Computed values

NaTlGaBr₃ [P2₁/m] was studied in r2SCAN+rVV10, where its principal EFG component Vzz at the Na site equals -0.195 ×10²¹ V/m², its asymmetry parameter of the electric field gradient at Na equals 0.05, its unsigned quadrupole coupling constant (QCC) of Na equals 0.490 MHz, its max. NQR freq. (Na) equals 0.245 MHz, its principal EFG component Vzz at the Tl site equals -10.9 ×10²¹ V/m² and its asymmetry parameter of the electric field gradient at Tl equals 0.46.